crystal; symmetry; case; theory; remark; result
orthorhombic silver antimonate; No. 64; -; SCAN; -; ΔH_f -1.07 eV per atom
monoclinic Cu1 Ga2 O12 Se4; No. 14; -; r2SCAN+U+rVV10; -; "elastic shear modulus 20 GPa; Young's modulus E 49 GPa"
trigonal Pt4 Te7 (0001); No. 156; slab: large; BEEF-vdW, on RPBE's structures; -; "ΔE_OH* (BEEF-vdW) 0.53 eV; ΔE_OOH* (BEEF-vdW) 3.54 eV; OH adsorption energy minus OOH adsorption energy using the BEEF-vdW functional -3.00 eV"
orthorhombic Cs2 Hf1 S4 Zn1; No. 70; -; r2SCAN+rVV10; -; ΔH_f -1.53 eV per atom
tetragonal La2 N1 O1 (101); No. 141; -; r2SCAN+rVV10; -; specific surface energy 1.20 J m-2
SbC2N2F5; Cmcm; -; HSE06 hybrid DFT; -; "calculated E_g^dir 6.31 eV; calculated band-gap energy (incl. SOC) 6.28 eV"
tetragonal Ag2 Mg1 Se4 Si1; No. 121; -; r2SCAN+rVV10; -; mean atomic volume 24.8 Å^3/atom
Cs6ScSb3; P21/m; -; r2SCAN+rVV10; -; mean atomic volume 46.0 Å^3/atom
tetragonal Ge3 Nb5; No. 99; -; r2SCAN meta-GGA; the magnetic order is undecided; total magnetic moment per atom 0.03 Bohr magnetons per atom
tetragonal Co11 Ga1; No. 123; -; r2SCAN meta-GGA; -; total magnetic moment per atom 1.63 Bohr magnetons per atom
tetragonal As2 Co2 Tb1; No. 139; -; r2SCAN meta-GGA; "4f moments left out; the magnetic order is undecided"; "site magnetic moment (max.) 0.93 μ_B; saturation magnetization 0.26 T; absolute DOS spin polarization at E_F 0.00 %; FM stabilisation energy against the most favourable competing order 3 meV per magnetic atom"
sinhalite (MgAlBO4); -; -; r2SCAN+U, scaled to measurement; -; Mn²⁺ emission energy (r2SCAN+U) 1.80 eV